compound	space group	case	method	remark	result
BiRuO3	R3c	-	MACE-MPA-0 (machine-learned potential)	without LO-TO splitting	highest Γ-point phonon frequency 466 cm^-1
InAlAsP	Pmm2	-	PBE0	-	computed energy band gap 2.48 eV
NbWV2O8	P2/m	-0.75% uniaxial deformation along [100]	MACE-MPA-0 (machine-learned potential)	doubtful: it relaxed to a cell whose proportions differ from the given one's by over 8%	strain energy E_s 0.221 meV/atom; uniaxial stress σ (positive in tension) -0.809 GPa
Ga4N2PAs	P3m1	uniaxial [0001] strain of +2.25%, laterally clamped	DFT (PBE)	-	mean nearest-neighbor separation 2.149 Å; min. N–1NN distance 1.996 Å; d_max from N to its first coordination shell 2.152 Å
Pb3TaPO8	R3m	-	rev-vdW-DF2	-	electron effective mass 0.66 m0
Fe2Co2PtNi3	Pmm2	-	SevenNet-0 (machine-learned potential)	-	heat of formation -0.02 eV per atom
TiWGe2Si2	C2	-	PET-OMat-S (machine-learned potential)	-	heat of formation -0.28 eV per atom
TaNbO5	C2/m	+1% uniaxial strain along [010]	DFT (PBE)	-	mean atomic volume 14.2 Å³/atom